Computed values

Ba2MgAu6Si (R-3m) was studied in r2SCAN, where its average volume per atom equals 24.5 Å^3/atom.
MgTaIr2 (P4/mmm) was studied in r2SCAN, where its unit cell dimension a equals 3.015 Å and its c-axis length equals 6.875 Å.
Within HSE06, the (1 0 0) face of Pt8Ge (I4/mmm) (16.5 Å thick) is found to have a workfunction of 5.12 eV.
The (0 0 1) face of rock-salt ZrN (20.5 Å thick) was studied in WC, where its density of states N(E) averaged over approximately E_F ± 0.2 eV equals 0.347 states/eV per atom.